- CHOH(ads) on CH2CHCH2-precovered Ru(0001) with a CH2CHCH2 areal density of 2.9 × 10^14 cm⁻², supercell area of 1.02 nm²: rev-vdW-DF2 (remark: an adsorbed state may be short-lived) d_min(C–Ru), adsorbate C to surface Ru 2.06 Å, d_min(O–Ru), adsorbate O to surface Ru 2.25 Å, C–H bond distance in the adsorbate 1.11 Å, C–O bond distance in the adsorbate 1.49 Å, O–H bond distance in the adsorbate 0.98 Å
- reaction Si3H8* → SiH3SiH2* + SiH3* on the Ni/Si termination of NiSi(111) precovered by PF3 at 2.6 per nm², supercell area of 1.16 nm²: harmonic transition-state theory on optB88-vdW//rev-vdW-DF2 (remark: the same calculation in rev-vdW-DF2 missed its lab check on clean surfaces' barriers; the layer rearranges into a higher form than its reference, and a lower one may exist; a lower path, on which other bonds change too, may exist) log10 of the backward rate constant in site⁻¹ s⁻¹ at 300 °C and unit coverages -10.2, log10 of the unblocked reaction probability per gas-surface encounter at 300 °C (no blocking by the layer) -11.8
- oxidation of the Si–Ge bond in SiH(OH)2-GeH3 (a cluster model of SiGe) by aqueous H2O2 in the presence of HF, +3 explicit H2O, [preassociated etchant] = 1 M, stepwise oxidation: ωB97M-V/SMD//B3LYP-D4 (remark: this method missed its lab check; ωB97M-V's barriers for Ge and SiGe are far above those from measured etch rates) free energy of activation ΔG_act (25 °C, max. rise from reactants or any prior minimum) 85.3 kJ mol⁻¹, log10 k (Eyring, per bond, k in s⁻¹, 25 °C, 1 M preassociated etchant) -2.2
- isolated Co adatom on one Pd layer pseudomorphic with Cu(100): r2SCAN+rVV10 (remark: this method missed its lab check on metal adatoms; the adatom is partly embedded, or the surface buckles under it; the added element's arrangement is assumed) adatom binding energy relative to the free atom (negative = bound) -3.870 eV
- amorphous In-Ga-Zn oxide (In:Ga:Zn = 1:1:2), O atom (neighbours Zn at 1.90 Å (which has 4 O), Zn at 1.94 Å (4 O), Zn at 2.06 Å (4 O), In at 2.28 Å (4 O); 3.19 Å from the defect) at an O vacancy with one H 4.7 Å away (charge 0; as H on metal; the missing O was bonded to 1 In and 2 Zn; the metals nearest to the vacant site are In at 1.6 Å, Zn at 2.2 Å, Zn at 2.4 Å, Zn at 3.1 Å and Ga at 3.4 Å): LAK on r2SCAN geometries (remark: a learned potential made the glass; it may ionize in a larger cell; this form is never the stable one in HSE06) local s spin magnetization inside the PAW sphere 0.007 electrons, spin-up minus spin-down p occupancy of the atom's PAW sphere 0.078 electrons
- (101) surface of α-cristobalite SiO2 with a single-silanol density of 4.9 nm⁻², etch step (*O)2SiCl2 + Cl2(g) → (*O)SiCl3 + *OCl (Cl2 breaking the Si-O back bond; once the site has reacted with 1 HCl), cell area 1.63 nm²: HSE06-D3(BJ)//r2SCAN+rVV10 (remark: r2SCAN+rVV10 missed its lab check on barriers; a lower path may exist) barrier height ΔE‡ above the adsorbed pre-reaction complex 3.08 eV, transition-state energy relative to the separated reactants 2.73 eV, Ea,rev 1.45 eV, overall activation barrier ΔE‡ (largest uphill difference between any state and a subsequent one) 3.08 eV
- ferroelectric orthorhombic hafnium(IV) oxide, C substitutional on O paired with a Sr substitutional on Hf, defect charge -2, O site with CN = 4, C1 point symmetry: HSE06 at r2SCAN's lattice C-O bond distance at the defect site 1.579 Å
- molybdenum hemicarbide in Pbcn, diffusion of interstitial Re, a < c < b: r2SCAN QTAIM charge of Re in the ground-state configuration 0.26 e, Re magnetic moment in the lowest-energy configuration 0 Bohr magnetons, ground-state relaxation volume 15.8 Å^3, minimum Re-C distance in the ground state 2.00 Å, minimum Re-Mo distance in the ground state 2.39 Å
- amorphous InGaZnO4 slab bearing 6.9 OH per square nanometer of surface, band of the torsion of OH bonded to Ga (mixed with the Ga-O stretch of O bonded to two Ga and two Zn; one mode per cell) at the reacting site before the step O-H* + O-ZnEt* → (O)2Zn* + C2H6 (earlier: ZnEt2 binds at O-H and loses Et as C2H6), 1.2 nm² surface cell: r2SCAN+rVV10 (remark: not checked against measurements; one small patch, and a learned potential made the glass) per-cell infrared absorption intensity for light polarized normal to the surface 5.0 km/mol
- a-SiOₓ, x = 1.75, with a single Ga interstitial, average of the lowest-energy sites of the cells: r2SCAN (remark: not checked against measurements; the glass is a bond-switching model) (+1/0) CTL above the VBM 2.92 eV
- α-aluminum(III) oxide, Mg substitutional on Al paired with a Zr substitutional on Al, charge +1, spin 1/2, about C1 symmetry, nucleus: Mg with 6 O at 1.89 to 2.37 Å, part of the defect, 2.37 Å from the atom with the most spin: r2SCAN on HSE06 geometries (remark: the isotropic part lacks core polarization) A_iso(²⁵Mg) 1.67 MHz, ²⁵Mg axial hyperfine parameter b (A∥ = a + 2b) -0.33 MHz
- bixbyite yttrium sesquioxide, Hf substitutional on Y paired with interstitial H, charge 0, on the Y site with 6 O at 2.28 Å, atom: O with 1 Hf at 2.14 Å and 3 Y at 2.28 to 2.37 Å, 2.1 Å from the defect: PBEsol ΔSCF on r2SCAN geometries (remark: such values missed their lab check) EB(O 1s) − EB(O 1s, perfect crystal) 0.33 eV
- MgZnO2 in space group Pmc2₁ with 3.12% Sb substitution on the Zn sublattice, 6.6×10²⁰ cm⁻³, ordered alloy host, neutral periodic dopants, undoped r2SCAN lattice kept, Wyckoff site symmetry m, no SOC: r2SCAN (remark: not checked against measurements; another form is close in energy, and other methods may prefer it) calculated ⟨E⟩ − E_VBM of the Sb s gap level 1.21 eV, calculated Sb s in-gap band minimum above the valence-band edge 1.11 eV, calculated top of the antimony s level in the band gap relative to the valence band maximum 1.24 eV, occupancy of the Sb s gap level 100 %, projected weight on Sb of the Sb s-orbital gap state 29 %
- polar orthorhombic (Pca21) HfO2 with Ba on 6.25% of the cation sites and W on 6.25% of the cation sites, stress-free, one quasi-random Hf28Ba2W2O64 cell, uniform polarization reversal with oxygen crossing the cation planes, through Pbcm: r2SCAN+rVV10 (remark: this method missed its lab check; real films switch at far lower fields) intrinsic coercive field for forward switching, from the steepest slope of the energy path 16.2 MV/cm, intrinsic coercive field from the maximum slope of the switching path, backward 13.2 MV/cm
- non-crystalline Ga-Zn oxide of metal composition Ga:Zn = 1:1, Ga atom (with a share of the trapped electrons; neighbours O at 1.89, 1.89 and 1.90 Å; nearest metal Zn at 2.51 Å; 3.22 Å from the defect) at interstitial H (charge -1; as a hydroxyl; nearest metals Zn at 2.5 Å, Ga at 2.5 Å, Zn at 2.5 Å, Ga at 2.6 Å and Ga at 3.0 Å): r2SCAN (remark: such values missed their lab check; a learned potential made the glass; metals trap two of the electrons; includes a lasting rearrangement of the glass) ⁷¹Ga quadrupolar coupling constant C_Q -12.6 MHz, EFG asymmetry parameter η 0.48
- hafnium interstitial in amorphous Cu50Zr50, inserted into the largest voids, then relaxed, average over sites: PBEsol on r2SCAN geometries (remark: not checked against measurements; a learned potential made the glass; other atoms move most in some hops) solution energy at the saddle point of the lowest-barrier hop, relative to bulk Hf 1.74 eV